Calculated properties

MS2 predicts that IrCoCu2S4 in Pm, monoclinic (remark: doubtful: it includes the strain energy of another functional's geometry) has a formation energy of -0.3 eV per atom.
optB88-vdW predicts that Au4Y2Mg3 in P-3m1, trigonal (remark: doubtful: it includes the strain energy of another functional's geometry) has a formation energy of -0.7 eV per atom.
r²SCAN predicts that SnGe4SiN8 in F-43m, cubic (remark: doubtful) has a formation energy of -0.1 eV per atom.
r²SCAN gives CoCeGeH in P4/nmm, tetragonal a formation energy of -0.6 eV per atom.
AM05 gives Mg4La4N4SO3 in Cm (remark: doubtful: it includes the strain energy of another functional's geometry) a formation energy of -1.7 eV per atom.
r²SCAN+D3(BJ) predicts that TcRb2Br2I4 in C2/m, monoclinic has a formation energy of -1.1 eV per atom.
SevenNet-l3i5 (machine-learned potential) predicts that Y3AsS2 in Immm, orthorhombic has a formation energy of -1.9 eV per atom.
GGA-PBEsol gives Ag7AuAlGeSb in Cm a formation energy of 0.0 eV per atom.
r²SCAN+rVV10 predicts that Cs4Co2SeS3F2 in Cm (remark: doubtful: it includes the strain energy of another functional's geometry) has a formation energy of -1.4 eV per atom.
GGA-PBEsol predicts that Zr6TeSe5 in P-62m, hexagonal has a formation energy of -1.3 eV per atom.
OFR2 gives ZnCa3 in Pnma, orthorhombic (remark: doubtful: it includes the strain energy of another functional's geometry) a formation energy of -0.1 eV per atom.
LDA predicts that Mo2VZr3Ge4 in Amm2, orthorhombic (remark: doubtful: it includes the strain energy of another functional's geometry) has a formation energy of -0.6 eV per atom.